Simulation summary

A Mn dopant on a Ga site adjacent to a N monovacancy (Mn_Ga–V_N) in wurtzite GaN (P63mc) (charge +2, spin 3/2, about Cs symmetry, nucleus: Ga with 3 N at 1.89 to 1.90 Å, 3.48 Å from the atom with the most spin, mean of 2 alike) was studied in DD-PBE0 on HSE06 geometries (remark: may be spin-contaminated), where its ⁶⁹Ga nuclear quadrupole coupling eQV_zz/h equals 82.5 MHz and its net spin within the atom's Voronoi cell equals -0.143 electrons.